Calculated properties

| Formula | Method | Remark | Result |
|---|---|---|---|
| amorphous In76Si13Sn6W5 oxide | r²SCAN+rVV10 | a learned potential made the glass | site-averaged In Born charge 3.28 e; site-averaged O Born charge -2.08 e; site-averaged Si Born charge 3.33 e; site-averaged Sn Born charge 3.88 e; site-averaged W Born charge 6.09 e |
| non-crystalline SnO₂–ZnO–ZrO₂–WO₃ (54 mol% SnO₂, 23 mol% ZnO, 14 mol% ZrO₂, 9 mol% WO₃) | r²SCAN+rVV10 | a learned potential made the glass | site-averaged O Born charge -2.13 e; site-averaged Sn Born charge 4.16 e; site-averaged W Born charge 5.43 e; site-averaged Zn Born charge 2.26 e; site-averaged Zr Born charge 5.13 e |
| non-crystalline Al₂O₃-Nb₂O₅ (molar ratio 79:21) | r²SCAN+rVV10 | a learned potential made the glass | site-averaged Al Born charge 2.97 e; site-averaged Nb Born charge 5.25 e; site-averaged O Born charge -2.01 e |
| amorphous Ge19As17Se64 | r²SCAN+rVV10 | a learned potential made the glass | site-averaged As Born charge 1.58 e; site-averaged Ge Born charge 2.37 e; site-averaged Se Born charge -1.12 e |
| non-crystalline Se₅₃Sb₃₄As₁₃ | r²SCAN+rVV10 | a learned potential made the glass | site-averaged As Born charge 0.51 e; site-averaged Sb Born charge 2.90 e; site-averaged Se Born charge -1.98 e |
| non-crystalline Se₄₄Ge₂₆As₁₇Sb₁₃ | r²SCAN+rVV10 | a learned potential made the glass | site-averaged As Born charge -0.17 e; site-averaged Ge Born charge 2.15 e; site-averaged Sb Born charge 2.05 e; site-averaged Se Born charge -1.82 e |
| non-crystalline HfO₂–SiO₂–Al₂O₃ (66.3 mol% HfO₂, 23.2 mol% SiO₂, 10.5 mol% Al₂O₃) | r²SCAN+rVV10 | a learned potential made the glass | site-averaged Al Born charge 2.94 e; site-averaged Hf Born charge 4.78 e; site-averaged O Born charge -2.19 e; site-averaged Si Born charge 3.45 e |
| non-crystalline C₁₈H₁₆N₂₁Si₄₅ (density 2.093 g/cm³) | r²SCAN+rVV10 | a learned potential made the glass | site-averaged C Born charge -2.33 e; site-averaged H Born charge -0.40 e; site-averaged N Born charge -2.60 e; site-averaged Si Born charge 2.32 e |
| non-crystalline Se₅₇Ge₂₅Sb₁₈ | r²SCAN+rVV10 | a learned potential made the glass | site-averaged Ge Born charge 2.26 e; site-averaged Sb Born charge 2.61 e; site-averaged Se Born charge -1.78 e |
| non-crystalline SiO₂-P₂O₅ (molar ratio 97.4:2.6) | r²SCAN+rVV10 | a learned potential made the glass | site-averaged O Born charge -1.58 e; site-averaged P Born charge 3.20 e; site-averaged Si Born charge 3.19 e |
| an amorphous solid of 20.0% Li2O, 80.0% GeO2 by moles | r²SCAN+rVV10 | a learned potential made the glass | site-averaged Ge Born charge 3.31 e; site-averaged Li Born charge 1.10 e; site-averaged O Born charge -1.71 e |
| amorphous Nb53Ba27Si20 oxide | r²SCAN+rVV10 | a learned potential made the glass | site-averaged Ba Born charge 2.87 e; site-averaged Nb Born charge 5.21 e; site-averaged O Born charge -2.13 e; site-averaged Si Born charge 3.55 e |
| amorphous Ge26Se52Te22 | r²SCAN+rVV10 | a learned potential made the glass | site-averaged Ge Born charge 2.35 e; site-averaged Se Born charge -1.21 e; site-averaged Te Born charge 0.09 e |
| non-crystalline TiO₂-Sc₂O₃-ZrO₂ (molar ratio 89.5:5.3:5.3) | r²SCAN+rVV10 | a learned potential made the glass | site-averaged O Born charge -2.65 e; site-averaged Sc Born charge 4.19 e; site-averaged Ti Born charge 5.26 e; site-averaged Zr Born charge 5.64 e |
| non-crystalline Ta₂O₅-Nb₂O₅ (molar ratio 60:40) | r²SCAN+rVV10 | a learned potential made the glass | site-averaged Nb Born charge 6.18 e; site-averaged O Born charge -2.53 e; site-averaged Ta Born charge 6.45 e |
| non-crystalline Si₀.₇₈B₀.₂₂O₀.₈₅N₀.₆₉ | r²SCAN+rVV10 | a learned potential made the glass; the cells have voids | site-averaged B Born charge 2.02 e; site-averaged N Born charge -2.11 e; site-averaged O Born charge -1.79 e; site-averaged Si Born charge 3.25 e |